Calculated properties

Q: What does DFT (PBE) give for B2 AlNi?
A: The unit-cell edge length a is 2.893 Å, the D_calc is 5.876 g cm⁻³, the average nearest-neighbor distance ⟨dNN⟩ is 2.505 Å and the shortest interatomic contact is 2.505 Å.
In experiments on it, a = 2.886 Å (CsCl type (B2)) and the density is 5.86 g/cm³.

Q: What does DFT (LDA) give for the (11-20) surface of GaAlN2 (P3m1) (4.8 Å film) (remark: doubtful: it includes the strain energy of another functional's geometry)?
A: The surface energy is 2.5 J m-2.

Task: estimate the PET-OMat-S (machine-learned potential) result for the (100) face of ScCu₂PS₂ (I4/mmm, No. 139) (5.5 Å thick film).
Answer: surface energy 0.6 J m-2

Q: What does MACE-MPA-0 (machine-learned potential) give for LiMgOs₂O₆ (R32, No. 155)?
A: The formation energy per atom is -1.5 eV/atom.